gaseous PtF by PBE0-D3(BJ) => Pt-F bond distance, center to ligand 1.880 angstrom, intrinsic atomic orbital partial charge on the central platinum 0.55 e, QTAIM charge on the central Pt 0.57 e
association complex formed by PtF<sub>6</sub> and BH<sub>3</sub> in the gas phase before they exchange ligands to yield PtHF<sub>5</sub> and BH<sub>2</sub>F, triplet multiplicity by ωB97X-D3(BJ) => Pt–F separation for the bond that undergoes scission in the reaction 2.11 angstrom, Mayer bond order (MBO) of the Pt–F bond cleaved during the reaction 0.27, B–H separation for the bond that undergoes scission in the reaction 1.28 angstrom, Mayer bond order (MBO) of the B–H bond cleaved during the reaction 0.68, platinum–hydrogen distance for the bond that the reaction forms 3.20 angstrom, MBO(Pt–H) for the bond formed during the reaction 0.00
abstraction PtF<sub>6</sub>(g) + CH<sub>3</sub>(g) → PtF<sub>5</sub>(g) + CH<sub>3</sub>F(g) by ωB97X-D3(BJ) => length of the first reactant's platinum–fluorine bond undergoing reaction 1.82 angstrom, Mayer bond order (MBO) of the reactive Pt–F bond in the first reactant 0.93, Hirshfeld partial charge on the Pt atom of the first reactant 1.05 e
the gas-phase ligand exchange PtF6 + AlH(CH3)2 → PtHF5 + Al(CH3)2F by ωB97X-D3(BJ) => length of the first reactant's platinum–fluorine bond undergoing reaction 1.82 angstrom, Mayer bond order (MBO) of the reactive Pt–F bond in the first reactant 0.93, Hirshfeld partial charge on the Pt atom of the first reactant 1.05 e, bond distance d(Al–H) (reactant 2, reacting bond) 1.59 angstrom, Al–H Mayer bond order in the second reactant (reacting bond) 0.94, Hirshfeld charge on Al in the second reactant 0.55 e
post-reaction complex for the gas-phase ligand metathesis PtF<sub>6</sub> + AlH<sub>3</sub> → PtHF<sub>5</sub> + AlH<sub>2</sub>F, triplet multiplicity by ωB97X-D3(BJ) => Pt–F separation for the bond that undergoes scission in the reaction 3.99 angstrom, Mayer bond order (MBO) of the Pt–F bond cleaved during the reaction 0.00, Al–H separation for the bond that undergoes scission in the reaction 4.26 angstrom, Mayer bond order (MBO) of the Al–H bond cleaved during the reaction 0.00, platinum–hydrogen distance for the bond that the reaction forms 1.51 angstrom, MBO(Pt–H) for the bond formed during the reaction 0.91
product-side complex along the gas-phase abstraction path from PtF<sub>6</sub> + CH<sub>3</sub> to PtF<sub>5</sub> + CH<sub>3</sub>F, S = 1/2 by ωB97X-D3(BJ) => Pt–F separation for the bond that undergoes scission in the reaction 2.11 angstrom, Mayer bond order (MBO) of the Pt–F bond cleaved during the reaction 0.29, carbon–fluorine distance for the bond that the reaction forms 1.45 angstrom, MBO(C–F) for the bond formed during the reaction 0.70